First-principles data

Ge<sub>3</sub>Se<sub>4</sub> in #12 by r2SCAN+rVV10 -> shear modulus μ 25 GPa, Young's modulus E 65 GPa
Tc<sub>2</sub>Ge in #139 by r2SCAN -> shear modulus μ 101 GPa, Young's modulus E 269 GPa
Cd4ZnS5 in R3m by r2SCAN+rVV10 -> shear modulus μ 18 GPa, Young's modulus E 49 GPa
ThBC in P4122 by r2SCAN -> shear modulus μ 77 GPa, Young's modulus E 193 GPa
Y<sub>3</sub>CuO in #63, without spin polarization by r2SCAN -> shear modulus μ 41.3 GPa, Young's modulus E 106 GPa
Fe5Ge2 in C2/m by r2SCAN+rVV10 -> shear modulus μ 58 GPa, Young's modulus E 154 GPa
HgGeTe in #156 by r2SCAN+rVV10 -> shear modulus μ 13 GPa, Young's modulus E 34 GPa
LaSnBi in #63 by r2SCAN -> shear modulus μ 33 GPa, Young's modulus E 82 GPa
V<sub>4</sub>Si<sub>4</sub>O<sub>13</sub> in #2 by r2SCAN+U+rVV10 -> shear modulus μ 55 GPa, Young's modulus E 144 GPa
elpasolite Na<sub>2</sub>LiAlH<sub>6</sub> by r2SCAN -> shear modulus μ 31 GPa, Young's modulus E 73 GPa
ZrNb<sub>3</sub>C<sub>4</sub> in #166 by r2SCAN -> shear modulus μ 205 GPa, Young's modulus E 498 GPa
kieserite (MgSO<sub>4</sub>·H<sub>2</sub>O) by r2SCAN+rVV10 -> shear modulus μ 32 GPa, Young's modulus E 81 GPa